low-density a-InGaZnO4 (ρ = 5.24 g/cm³), Ga atom (neighbours O at 1.82, 1.85 and 1.89 Å; nearest metal Zn at 2.71 Å; 1.74 Å from the defect) with the most spin in its sphere at an O vacancy (charge +1; the missing O was bonded to 1 In, 1 Ga and 1 Zn; nearest metals Ga at 1.7 Å, In at 2.2 Å, Zn at 3.0 Å, Zn at 3.4 Å and Zn at 3.8 Å); LAK on r2SCAN geometries (remark: not checked against measurements; a learned potential made the glass; the isotropic part lacks core polarization; this form is never the stable one in HSE06); Fermi contact term of the ⁶⁹Ga nucleus 1774 MHz; principal value of A(⁶⁹Ga) with the smallest magnitude 1699 MHz; principal ⁶⁹Ga hyperfine coupling constant of intermediate magnitude 1702 MHz; principal ⁶⁹Ga HFCC (largest in magnitude) 1921 MHz